According to HISS, an isolated sheet of Mn3PtS8 [R-3m] (1 layer) has a hole conductivity effective mass (directional harmonic mean) of 0.483 m_0 and a largest on-site spin moment of 3.543 μ_B.
According to AM05, the (010) surface of CsMgTlTe2 [C2/m] (9.4 Å film) (remark: doubtful: it includes the strain energy of another functional's geometry) has a surface energy of 0.24 J m-2.